crystal, space group, functional, enthalpy of mixing ΔH_mix from the Pm end members Pt₄GeSi₃ and Pd₄GeSi₃ [meV/atom]
PdPt3GeSi3, Pm, PBE, -3.006